PET-OMat-S (machine-learned potential) run on tetragonal Sc3RuCu2 (P4/mmm, tetragonal) finished: polycrystalline shear modulus in the Voigt-Reuss-Hill approximation = 44.65 GPa, E_VRH = 116.6 GPa, elastic constant C11 = 166.0 GPa, elastic constant C12 = 71.98 GPa, elastic constant C13 = 72.14 GPa, elastic constant C33 = 137.8 GPa
r²SCAN run on beta-PtO2 finished: polycrystalline shear modulus in the Voigt-Reuss-Hill approximation = 96.57 GPa, E_VRH = 254.8 GPa, Poisson's ratio (Hill) = 0.319, isotropic aggregate VP = 5.588 km/s, speed of sound (shear waves, polycrystal) = 2.880 km/s, ΘD (elastic) = 434.4 K
PET-OMat-S (machine-learned potential) run on cubic FeGaSn (F-43m, cubic) (remark: not the ground state) finished: polycrystalline shear modulus in the Voigt-Reuss-Hill approximation = 25.82 GPa, E_VRH = 65.84 GPa, elastic constant C11 = 75.11 GPa, elastic constant C12 = 35.62 GPa, elastic constant C44 = 30.90 GPa, Poisson's ratio (Hill) = 0.275
SevenNet-0+D3(BJ) (machine-learned potential) run on hexagonal ordered GaSe0.75S0.25 (P6_3mc, hexagonal) finished: polycrystalline shear modulus in the Voigt-Reuss-Hill approximation = 14.08 GPa, E_VRH = 36.08 GPa, elastic constant C11 = 72.35 GPa, elastic constant C12 = 27.03 GPa, elastic constant C13 = 7.76 GPa, elastic constant C33 = 38.10 GPa